- ferroelectric orthorhombic hafnium(IV) oxide, F-on-O substitution next to a F-on-O substitution (FO–FO), charge +1, spin 1/2, on the O site with 3 Hf at a mean 2.10 Å and the O site with 3 Hf at a mean 2.10 Å, about C1 symmetry, nucleus: Hf with 7 O at 2.07 to 2.25 Å, 3.18 Å from the atom with the most spin: DFT-HSE06 (remark: hardly checked against measurements for such a metal; this charge is never the stable one; the electron may be partly the host's own; the orbital term is left out, and may be large; the isotropic part lacks core polarization) ¹⁷⁷Hf isotropic hyperfine parameter a_iso -8.53 MHz, dipolar ¹⁷⁷Hf hyperfine coupling constant T (A∥ = a_iso + 2T) 7.97 MHz